First-principles data

Q: What does PBE give for TiTaNb5N7 in I4mm?
A: The D(E) averaged from about 0.4 eV below to about 0.4 eV above E_F is 0.451 states/eV per atom.

Q: What does r2SCAN give for cubic GaSb?
A: The aggregate compressional wave velocity V_P is 4.254 km s⁻¹ and the Θ_D (elastic) is 270.1 K.
In experiments on GaSb (F-43m), the longitudinal speed of sound is 4.26 km/s (298 K) and the Debye temperature is 266 K (referred to 0 K).

Task: estimate the LDA result for hafnium oxide (HfO) in Fm-3m.
Answer: cell volume per atom 11.2 Å3/atom

Task: estimate the PBE result for B2N3Sc in Cm.
Answer: density ρ 2.873 g/cc, average nearest-neighbor distance ⟨d_NN⟩ 1.541 Å, a 14.07 Å, lattice constant b 2.690 Å, unit-cell parameter c 7.779 Å and angle β between the conventional lattice vectors a and c 121.5 deg

Q: What does PBE give for the Co-In-Tl compound Co4InTl in P-6m2 (under 6 GPa)?
A: The total magnetic moment per atom is 0.67 μB per atom.

Task: estimate the PBE+D3 result for ordered SnS0.5Se1.5 in P-3m1 (biaxially strained by -0.5% in the (0001) plane).
Answer: cell volume per atom 25.8 Å3/atom

Q: What does AM05 give for the Li-Zn compound LiZn in R-3m (under 3 GPa)?
A: The D(E) averaged from about 0.2 eV below to about 0.2 eV above E_F is 0.311 states/eV per atom and the Fermi velocity averaged over the Fermi surface is 9.880 10⁵ m/s.

Q: What does LDA give for GeN2OSi in Cc (biaxially strained by +0.5% in the (100) plane) (remark: doubtful)?
A: The harmonic mean of the directional hole effective masses is 4.629 m0.

Q: What does PET-MAD-S 1.6+D3(BJ) (machine-learned potential) give for ordered In0.75Al0.25As in Cm?
A: The cell volume per atom is 26.5 Å3/atom.

Q: What does HSEsol give for Ge2SiC in R3m (at 12 GPa)?
A: The computed band-gap energy is 0.00 eV.

Task: estimate the TPSS result for Bi2O10SbTa in P4mm (under 4.5 GPa).
Answer: computed band-gap energy 0.00 eV

Task: estimate the PBEsol result for Nb2O12Pb2SrZr2 in R-3m (at the lattice parameters of Ba2SrZr2Nb2O12).
Answer: average electron effective mass 0.54 m0

Q: What does PBEsol give for lithium antimonide (Li3Sb) in P4/mmm?
A: The density ρ is 3.305 g/cc, the average nearest-neighbor distance ⟨d_NN⟩ is 2.930 Å, the a is 4.144 Å, the unit-cell parameter c is 4.170 Å and the avg. NN distance at the Li site (12 neighbors) is 2.937 Å.
When Li3Sb (phase not stated) is measured, the density is 3.2 g/cm³ (290 K).

Q: What does r2SCAN give for sphalerite SeZn?
A: The computed smallest valence-to-conduction band gap at the same k-point is 1.911 eV.
Experimentally, it has a band gap of 2.8 eV (bulk).

Task: estimate the r2SCAN result for AsCa2F in P-3m1.
Answer: density ρ 3.031 g/cc, average nearest-neighbor distance ⟨d_NN⟩ 2.856 Å, a 4.043 Å, unit-cell parameter c 6.736 Å and avg. NN distance at the As site (6 neighbors) 2.832 Å

Task: estimate the MEAM (force field) result for the Co-Cu compound CoCu in R-3m.
Answer: G_H 67.04 GPa, Young's modulus (Voigt–Reuss–Hill average) 180.6 GPa, energy relative to the P-6m2 phase -0.76 meV atom⁻¹, Hill-averaged Poisson ratio 0.347, aggregate compressional wave velocity V_P 5.719 km s⁻¹ and S-wave velocity of the polycrystalline material 2.766 km s⁻¹

Q: What does PBEsol give for ordered ScGe0.5Si0.5 in Amm2 (biaxially strained by +0.5% in the (001) plane)?
A: The cell volume per atom is 18.3 Å3/atom.

Task: estimate the SevenNet-l3i5 (machine-learned potential) result for WReSe4 in P-6m2 (remark: doubtful: it includes the strain energy of another functional's geometry).
Answer: formation energy per atom -0.30 eV atom⁻¹

Task: estimate the PBE+D3(BJ) result for NbWMo2S8 in P3m1 (+0.75% uniaxial strain along [1-100]).
Answer: a 3.203 Å, unit-cell parameter c 23.99 Å, density ρ 5.676 g/cc, average nearest-neighbor distance ⟨d_NN⟩ 2.417 Å, minimum first-shell distance around Nb 2.441 Å and longest Nb–X distance (X = first-shell neighbor) 2.447 Å

Task: estimate the HSE06@PBE result for GeO8SiZr2 in P3 (uniaxial [11-20] strain of -0.75%).
Answer: computed band-gap energy 6.30 eV

Q: What does PBEsol give for copper rhodium arsenide (CuRhAs) in P-62m?
A: The formation energy per atom is -0.19 eV atom⁻¹.

Q: What does SevenNet-l3i5 (machine-learned potential) give for potassium lithium niobium oxide (KLiNb2O6) in R32?
A: The lowest zone-center optical phonon frequency (negative if imaginary) is -213.2 cm⁻¹.

Q: What does GW (G₀W₀@PBE) give for ordered Ge0.5Si0.5O2 in Cmmm (uniaxial [001] strain of +1%)?
A: The computed smallest valence-to-conduction band gap at the same k-point is 5.243 eV.

Task: estimate the PBEsol result for GeSSe in C2 (ordered C2 structure).
Answer: formation energy per atom -0.28 eV atom⁻¹

Q: What does PET-OMat-S (machine-learned potential) give for the La-Sc-Hf compound La2ScHf in Pmm2?
A: The cell volume per atom is 29.0 Å3/atom.

Q: What does SevenNet-l3i5 (machine-learned potential) give for K5AgSe3 in P-62m?
A: The cell volume per atom is 37.1 Å3/atom.

Task: estimate the revPBE result for cuprite Cu2O (applied [001]–[110] shear of +4.5%).
Answer: ΔE vs. the undeformed cell 0.306 meV atom⁻¹ and shear stress 0.077 GPa

Q: What does WC give for HfO8Si3 in C2 (uniaxial [001] strain of -1.6%)?
A: The average electron effective mass is 0.66 m0.

Task: estimate the LDA result for mawbyite (As2Fe2H2O10Pb) (ferromagnetic order).
Answer: total magnetic moment per atom 0.59 μB per atom

Q: What does PBE give for molybdenum cobalt boride (MoCo2B4) in Immm (uniaxial [001] strain of -1%)?
A: The computed band-gap energy is 0.00 eV.

Task: estimate the SevenNet-0 (machine-learned potential) result for the Mo-Rh-Ir compound MoRhIr2 in P3m1 (remark: without LO-TO splitting).
Answer: highest-frequency Γ mode without LO–TO splitting 228 cm⁻¹

Task: estimate the PBE result for the Fe-Co-Pd compound FeCo2Pd in P4mm (biaxially strained by +3.6% in the (110) plane).
Answer: cell volume per atom 12.7 Å3/atom